Computed values

* gas-phase dissociation MoO2H(iPr-amd) → Mo(O)H(iPr-amd) + O, iPr-amd: N,N'-diisopropylacetamidinato: PBE0-D3(BJ)//ωB97X-D3(BJ) (remark: not checked against measurements; a ground state's spin is unsure) bond dissociation energy at 0 K 6.14 eV
* wurtzite AlN doped with 8.33% Y on the cation sites, -3% biaxially strained (0001) film, disorder represented by a single Al₄₄Y₄N₄₈ SQS, concerted polarization flip through the flat-layered hexagonal structure: HSE06 on r²SCAN+rVV10 geometries (remark: the band's highest image may be no saddle) calculated band gap (at the transition state) 3.56 eV